Calculated properties

Calculations on FeCoPtNi (space group Pmmm) with DFT (PBE) (remark: doubtful: it includes the strain energy of another functional's geometry) yield a ΔH_f of -0.1 eV/atom.
With vdW-DF-cx, we obtain for In substituting for Sn in SnGe9 (space group R3m) (1 in 4) (remark: doubtful: it includes the strain energy of another functional's geometry) a substitution energy E_sub of 0.2 eV.
As measured, SnO2 (P42/mnm) has a band gap of 3.5 eV (n-type electrode). Calculations on a nanosheet of SnO2 (space group #186) (1 layer thick) with HSE06@PBE yield a calculated minimum direct band gap of 4.973 eV.
Calculations on the (110) surface of TiMoGe2Si2 (space group F222) (6.3 Å film) with DFT (r2SCAN) (remark: doubtful: it includes the strain energy of another functional's geometry) yield a specific surface energy of 2.0 J/m².
With r²SCAN+rVV10, we obtain for the (001) surface of tetragonal BaO2 (space group I4/mmm) (6.9 Å film) a calculated minimum direct band gap of 2.905 eV.
Calculations on Sn3PbO8 (space group #65) with DFT (PBE) yield a calculated energy band gap of 0.3 eV.
With optB86b-vdW, we obtain for Cd3S2Se(010) surface (space group #44) (6.3 Å slab) a calculated minimum direct band gap of 1.441 eV.
With optB88-vdW, we obtain for a neutral Pt vacancy in PtSnSSe3 (space group #156) (relative to the pure elements, supercell of 24 atoms) (remark: doubtful: it includes the strain energy of another functional's geometry) an E_f of 3.0 eV.
Calculations on a neutral Cd vacancy (site 4 of 5) in HgCd5S6 (space group #156) (calculated in a cell of 36 atoms) with PBE+D3(BJ) yield a largest on-site spin moment of 0.000 μB.
Calculations on In2Au(111) surface (space group #225) (7.7 Å slab) with DFT-LDA yield a D(E) averaged from about 0.2 eV below to about 0.2 eV above E_F of 0.474 states/eV per atom.
Calculations on tetragonal γ-AlLiO2(001) surface (9.4 Å slab) with DFT (PBEsol) yield a specific surface energy of 1.7 J/m².
With DFT-LDA, we obtain for Al9Ta2Ti (space group #12) a D(E) averaged from about 0.4 eV below to about 0.4 eV above E_F of 0.263 states/eV per atom.
With DFT (r2SCAN), we obtain for the (11-20) surface of HCdOCl (space group P63mc) (7.3 Å film) a specific surface energy of 0.5 J/m².
Calculations on Pd on a lattice site in Ag (1-in-27 replacement) with DFT (PBE) yield a lattice parameter a of 4.136 angstrom, an average distance from the impurity site to the 12 nearest atoms of 2.909 angstrom and a change in cell volume per atom of -0.754 %.
With DFT (PBEsol), we obtain for a neutral In-on-Sc antisite in ScInYGaN4 (space group P2/m) (32-atom cell) an average outward displacement of the defect's nearest neighbors of 0.049 angstrom and a largest displacement magnitude among host-lattice atoms of 0.131 angstrom.
With SevenNet-l3i5 (machine-learned potential), we obtain for VS2 (space group P-3m1) (remark: doubtful: it includes the strain energy of another functional's geometry) a ΔH_f of -0.8 eV/atom.
Calculations on NiPd2IrGe2(100) surface (space group #129) (7.4 Å slab) with DFT (PBEsol) yield a D(E) averaged from about 0.2 eV below to about 0.2 eV above E_F of 0.525 states/eV per atom.
Calculations on SnGe2O6 (space group #5) with MACE-MPA-0 (machine-learned potential) yield a mean atomic volume of 16 A^3/atom.
Calculations on TiZrSr2O6(100) surface (space group #87) (5.6 Å slab) with DFT (PBE) yield a calculated minimum direct band gap of 3.622 eV.
Calculations on a nanosheet of In2Te3 (space group #166) (2L) with PBE+D3(BJ) yield a D(E) averaged from about 0.2 eV below to about 0.2 eV above E_F of 0.355 states/eV per atom.
With DFT (PBEsol), we obtain for InScYN3(010) surface (space group #44) (7.0 Å slab) a specific surface energy of 1.1 J/m².
With DFT (PBEsol), we obtain for a (010) film of FeB4 (about 8 Å thick, with Ga for the outermost B) an average nearest-neighbor distance ⟨d_NN⟩ of 1.828 angstrom, a distance between the outermost atomic planes of 8.021 angstrom and a substituent–host NN distance in the slab of 2.072 angstrom.
With r²SCAN+SOC, we obtain for InTe(001) surface (space group #225) (15.7 Å slab) a specific surface energy of 0.3 J/m².
Calculations on Ge replacing Si (site 2 of 2) in Pd2Si (space group #157) (1-in-9 replacement) with RPBE (remark: doubtful: it includes the strain energy of another functional's geometry) yield a substitution energy E_sub of 0.8 eV.